| Crystal | Symmetry | Theory | Result |
|---|---|---|---|
| GaS | C2/m | r2SCAN+rVV10 | 44 component of the elastic stiffness tensor in Voigt notation 18.4 GPa; 55 component of the elastic stiffness tensor in Voigt notation 20.5 GPa; 66 component of the elastic stiffness tensor in Voigt notation 21.8 GPa; 15 component of the elastic stiffness tensor in Voigt notation 12.5 GPa; 25 component of the elastic stiffness tensor in Voigt notation 10.7 GPa; 35 component of the elastic stiffness tensor in Voigt notation 21.0 GPa |
| AlGa₂Ir₂NiTi₃ | Amm2 | DFT (r2SCAN) | 44 component of the elastic stiffness tensor in Voigt notation 87.4 GPa; 55 component of the elastic stiffness tensor in Voigt notation 106 GPa; 66 component of the elastic stiffness tensor in Voigt notation 106 GPa |
| ScY₂Te | Amm2 | r2SCAN+rVV10 | 44 component of the elastic stiffness tensor in Voigt notation 24.2 GPa; 55 component of the elastic stiffness tensor in Voigt notation 35.3 GPa; 66 component of the elastic stiffness tensor in Voigt notation 55.8 GPa |
| Ga₂In₅ | P-1 | DFT (r2SCAN) | 45 component of the elastic stiffness tensor in Voigt notation 0.1 GPa; 46 component of the elastic stiffness tensor in Voigt notation 0.3 GPa; 56 component of the elastic stiffness tensor in Voigt notation -0.9 GPa |
| In₄Rh₂YLa | Amm2 | DFT (r2SCAN) | 44 component of the elastic stiffness tensor in Voigt notation 14.6 GPa; 55 component of the elastic stiffness tensor in Voigt notation 46.7 GPa; 66 component of the elastic stiffness tensor in Voigt notation 66.9 GPa |
| GaBa₂Ge | P2₁/m | DFT (r2SCAN) | 46 component of the elastic stiffness tensor in Voigt notation 6.4 GPa |
| Fe7Sb10O18Cl8 | P-1 | r2SCAN+U+rVV10 | 44 component of the elastic stiffness tensor in Voigt notation 22.5 GPa; 55 component of the elastic stiffness tensor in Voigt notation 26.7 GPa; 66 component of the elastic stiffness tensor in Voigt notation 22.9 GPa; 14 component of the elastic stiffness tensor in Voigt notation -12.0 GPa; 15 component of the elastic stiffness tensor in Voigt notation 8.0 GPa; 16 component of the elastic stiffness tensor in Voigt notation -13.5 GPa |
| AlZnZr₂ | P4/mmm | DFT (r2SCAN) | 11 component of the elastic stiffness tensor in Voigt notation 116 GPa; 12 component of the elastic stiffness tensor in Voigt notation 114 GPa; 13 component of the elastic stiffness tensor in Voigt notation 96.2 GPa; 33 component of the elastic stiffness tensor in Voigt notation 134 GPa; 44 component of the elastic stiffness tensor in Voigt notation 88.2 GPa; 66 component of the elastic stiffness tensor in Voigt notation 42.5 GPa |